CdHg4ZnS6 (space group #8); HSE06; calculated largest Eg near the Fermi energy: 1.095 eV; calculated electronic gap between occupied and empty levels: 1.095 eV
Al7NAs6 (space group #146); r2SCAN; cell parameter a: 10.22 angstrom; cell parameter along the c axis: 9.495 angstrom
ScZrSi (space group #129), neutral Sc_Zr center, 24-site supercell, all Δμ = 0 relative to the elemental phases; PET-OMAD-S (machine-learned potential); energy of formation: 0.12 eV
V6Mo, slab cut parallel to the (100) plane, parent-cubic {332} orientation, thickness of about 9 Å, with replacement of the outermost vanadium by titanium; r2SCAN; vacuum work function: 3.47 eV